Calculations on the gas-phase dissociative electron attachment e⁻ + RhBr(CO)2 → Rh(CO)2⁻ + Br with PBE0-D3(BJ)//ωB97X-D3(BJ) (remark: not checked against measurements) yield a minimum energy thermochemically required for the reaction at 0 K of 1.18 eV.
Calculations on a short-circuited NbN(111)/Ga0.67Sc0.33N(0001)/NbN(111) capacitor with a wurtzite film and N-terminated electrodes (idealized single-domain stack with sharp interfaces, film of 8 cation planes with minority cations ordered in zigzag chains, its in-plane lattice imposed on NbN (NaCl prototype)) with LDA on r2SCAN+rVV10 geometries (remark: not checked against measurements; the electrode is strained by up to 6.2%; an electrode reconstructed) yield an out-of-plane electric field E_film (negative if opposed to the polarization P) of -2.8 MV/cm.
With PBEsol on r2SCAN+rVV10 geometries, we obtain for a freestanding (100)-oriented ZrO2 thin film 6 cation layers thick, cut from the ferroelectric orthorhombic Pca2_1 phase (polar axis c, 1×2 cell, bare, doped with 1 La for Zr and 1 interstitial H per 51 Å² cell, dopants in the second cation layer) (remark: not checked against measurements; includes a move of the H to the surface) a dopant solution energy (H2O and hexagonal La2O3 consumed, monoclinic ZrO2 formed) of -0.463 eV per La and a change in vacuum-level offset upon doping (face nearer the dopants minus far face) of -1.52 eV.
Calculations on an O atom (bonded to 1 Ga and 3 Zn; 3.62 Å from the defect) at an O vacancy (charge 0; the missing O was bonded to 3 In and 1 Zn; nearest metals Zn at 1.7 Å, In at 1.8 Å, In at 2.6 Å, In at 3.1 Å and In at 3.3 Å) in a-InGaZnO4 (cooling rate 3 K/ps) with LAK on r2SCAN geometries (remark: such values missed their lab check; a learned potential made the glass; the sign means little, as η is near 1) yield a C_Q(¹⁷O) of 2.64 MHz.
Calculations on interstitial H near the interface of HfO2/SiO2 on Si(110) (1.7 Å into the amorphous HfO2 from interface 3, the second interface of SiO2 with HfO2, bonded to 1 O at charge +1, bonded to 2 Hf at charge -1) with HSE06 (remark: one site in one model; one charge is only metastable; this method missed its lab check) yield an E(+1/-1) − E_V, with E_V of Si of 1.46 eV, a trap level depth E_c − E_t for the +1/-1 transition, relative to E_c of silicon of -0.34 eV, an E(+1/-1) − E_V, with E_V of amorphous HfO2 of 4.10 eV, an E_C − E_t (+1/-1, a-HfO2) of 1.46 eV, an E(+1/-1) − E_V, with E_V of amorphous SiO2 of 4.70 eV and an E_C − E_t (+1/-1, a-SiO2) of 2.77 eV.
With r2SCAN+rVV10//rev-vdW-DF2, we obtain for the reaction AlH3* + CuI* → AlH3I* + Cu* on Cu(111) (remark: the same calculation in rev-vdW-DF2 missed its lab check; close to its periodic image, so may depend on the cell's size; the barrier may be too low, as DFT didn't follow the whole path; a lower minimum lies just before the saddle; no saddle was found on the path) a top of the proposed energy profile, referenced to the individually adsorbed reactants of 0.33 eV.
With r2SCAN + T-matrix and Boltzmann transport, we obtain for a vacancy on O's site in monoclinic HfO2 [P21/c] (fourfold O site, charge +2, no free-carrier scattering, 1e20 defects/cm³, axes a < b < c) (remark: this method missed its lab check on dopants that give free carriers; the defect's scattering is probably a little low; the host's anharmonic force constants fit less well than usual; a lower structure may have been missed; this charge state may not be the stable one) a lattice thermal conductivity along the a axis at 300 K of 10.7 W/mK, a lattice contribution to the thermal conductivity along [010] at 300 K of 11.4 W/mK and a lattice thermal conductivity perpendicular to the ab plane at 300 K of 9.11 W/mK.
With ωB97X-D3(BJ), we obtain for gaseous MoMe(CO)2⁻ (triplet, anion of: dicarbonyl(methyl)molybdenum) (remark: a ground state's spin is unsure) a shortest centre–ligand Mo–C bond distance of 1.908 Å, a maximum centre-to-ligand Mo–C distance of 2.273 Å, a smallest ∠(C–Mo–C) of 70 ° and a largest C–Mo–C bond angle of 149 °.
With rev-vdW-DF2, we obtain for an epitaxial V film lattice-matched in plane to bare W-terminated WC(0001) (remark: the same calculation in r2SCAN+rVV10 missed its lab check on wetting; the program warned about an electronic state) a binding energy per atom of the first monolayer relative to free atoms (positive = bound) of 5.18 eV.
Calculations on the reaction O-H* + HfCp(NMe2)3 → O-Hf(C5H5)(NMe2)2* + HNMe2 (HfCp(NMe2)3 = (cyclopentadienyl)tris(dimethylamido)hafnium) at a full inhibitor layer of methanesulfonic acid (bound by MeSO3H + OH* → CH3SO3* + H2O; 3.4 per nm²) on amorphous SiO2 with 4.1 OH/nm² (1.45 nm² surface unit cell) with optB88-vdW//r2SCAN+rVV10 (remark: not checked against measurements; a spectator ligand has slipped on or left its metal; one patch of a glass that a learned potential made; the slab has a lower form) yield a reaction energy to the adsorbed products, relative to the separated reactants of 0.31 eV and a ΔE_rxn (separated reactants → separated products) of 0.99 eV.
Calculations on Chevrel phase LuMo6S8 (r2SCAN lattice parameters and atomic positions) with r2SCAN+SOC yield an average Fermi velocity of 2.06 ×10⁵ m/s.
Calculations on the gas-phase dissociative ionization e⁻ + (SiMe2OMe)2O → CH3OSi(CH3)OSi(CH3)2OCH3⁺ (rearranged) + CH3 + 2 e⁻ (parent molecule: 1,3-dimethoxytetramethyldisiloxane) with B2GP-PLYP-D3(BJ)//ωB97X-D3(BJ) (remark: not checked against measurements) yield a minimum energy thermochemically required for the reaction at 0 K of 8.70 eV.
Calculations on SiMe3(OH) adsorbed on amorphous Al2O3 with 7.2 OH per nm² (undissociated, 0.90 molecules/nm²) with r2SCAN+rVV10 (remark: not checked against measurements; one small patch, and a learned potential made the glass; the surface is metastable, as it has a lower form) yield an adsorption energy, defined as E(adsorbate/surface) − E(surface) − E(free adsorbate) of -1.25 eV.
With RPBE//rev-vdW-DF2, we obtain for the reaction Ni(CH2CHCH2)Cp(g) + 1/2 Si2H6(g) → NiSi(s) + 8/5 CpH(g) + 17/10 H2(g) (remark: this method missed its lab check, putting depositions too far uphill) an electronic energy change of the reaction, ΔE of -1.23 eV, a thermodynamic driving force as ΔG of reaction at 200 °C, each gas at 1 bar of -2.30 eV, a thermodynamic driving force as ΔG of reaction at 300 °C, each gas at 1 bar of -2.50 eV and a thermodynamic driving force as ΔG of reaction at 400 °C, each gas at 1 bar of -2.69 eV.
With r2SCAN+rVV10//rev-vdW-DF2, we obtain for SiO_ads → O_ads + Si_ads on tetragonal-phase WSi2(112), Si-terminated (remark: the same calculation in rev-vdW-DF2 missed its lab check) a reaction barrier measured from the adsorbed reactant of 0.34 eV and an apparent activation energy relative to the gas-phase reactant of -2.47 eV.
With harmonic transition-state theory on RPBE//rev-vdW-DF2, we obtain for the reaction Ru(acac)2(CO)2* → Ru(acac)2(CO)* + CO* on Ru(0001) precovered with 5.7 NH per nm² (1.59 nm² cell, acac: acetylacetonate) (remark: any barrier to entering the layer is left out; may be too fast, as any rise to the separated fragments isn't counted) a log10 of the probability of reaction per impinging gas molecule at 300 °C, provided the layer does not block it of -21.6.
Calculations on an O atom (neighbours In at 2.07 Å (which has 4 O), In at 2.13 Å (5 O), In at 2.16 Å (5 O); 2.73 Å from the defect) at an O vacancy holding two H (charge 0; as two H on metals; the missing O was bonded to 4 In; nearest metals In at 2.0 Å, In at 2.1 Å, In at 2.9 Å, In at 3.2 Å and In at 3.6 Å) in amorphous In2O3 with LAK ΔSCF on r2SCAN geometries (remark: not checked against measurements; a learned potential made the glass; the structure isn't a minimum in HSE06) yield a ΔE_B(O 1s) with respect to the pristine-film O average of -0.34 eV.
With r2SCAN on r2SCAN+rVV10 geometries, we obtain for the reaction Si-N + NH3 → Si-NH2 + H-N of one molecule with one Si-N bond in a-Si4O5N2 (average of 3 typical bonds) (remark: the same calculation in r2SCAN+rVV10 missed its lab check on reaction energies; a learned potential made the glass; at some sites the attacked bond doesn't fully break) a Δ_rE relative to the infinitely separated molecule and glass, negative if exoergic of 2.04 eV.
With r2SCAN+rVV10//rev-vdW-DF2, we obtain for H atom transfer from adsorbed C2H5 to the Al-terminated θ-CuAl2(001) surface, leaving CH3CH* (remark: not checked against measurements) a ΔE of reaction with adsorbates at infinite separation of -0.01 eV.
Calculations on the third transition state in the aqueous oxidation of the Si-Ge bond of SiH2(OH)-Ge(GeH3)3 (a cluster model of SiGe) by H2O2 (3 further explicit waters, etchant at 1 mol/L, multistep oxidation; at this point: Ge-O forms, Si-Ge breaks, O-O breaks and H transfer) with ωB97M-V/SMD//B3LYP-D4 yield a Si–Ge(leaving group) Wiberg bond index of 0.67, an IAO net charge q(Si) of the central atom of 1.03 e and a net atomic charge of the leaving Ge from IAO population analysis of -0.17 e.
Calculations on a single substitutional Mg impurity in the surface plane of Pd(111) with rev-vdW-DF2 (remark: this method missed its lab check on pure metals) yield a substitutional energy of Mg at the Pd site (μ_Mg and μ_Pd from the pure solids) of -2.22 eV and a segregation energy E_seg with respect to the same type of site at a depth of 4.5 Å (negative if this site is favoured) of -0.04 eV.
With HSE06 on r2SCAN geometries, we obtain for an O atom (bonded to 3 In and 1 Zn; 3.36 Å from the defect) at an O vacancy (charge 0; the missing O was bonded to 1 In and 2 Ga; nearest metals In at 1.4 Å, Ga at 2.0 Å, Ga at 2.5 Å, Zn at 3.5 Å and Ga at 3.5 Å) in amorphous phase of In-Ga-Zn-O with 2:3:1 cation stoichiometry (remark: such values missed their lab check; a learned potential made the glass) a C_Q(¹⁷O) of 1.18 MHz.
With r2SCAN on r2SCAN+rVV10 geometries, we obtain for a vacancy of O at the 180° domain wall on (100) in polar orthorhombic (Pca21) Hf0.5Zr0.5O2 (with the tetragonal pattern kept and the polar layers in register, cations ordered in planes that alternate along c, charge 0, defect at (0.25, 0.25, 0.25) of the non-polar parent's cell, 4-fold O site, one defect per 51 Å² of wall, wall moving with oxygen staying in its cation tetrahedron) (remark: not checked against measurements; the fixed cell favours places midway through a step; depends on the cell's width) an easier-direction activation barrier for a domain-wall step across the defect of 0.254 eV, a harder-direction activation barrier for a domain-wall step across the defect of 0.286 eV, an overall migration barrier of the domain wall past the defect in the easier direction of 0.347 eV and a ΔE_barrier for the DW to pass the defect, overall, harder direction of 0.394 eV.
With r2SCAN, we obtain for InLi2Pd [F-43m, no. 216] (remark: not checked against measurements) a ρ₀λ product (constant mean free path approximation) of 9.05 ×10⁻¹⁶ Ω m².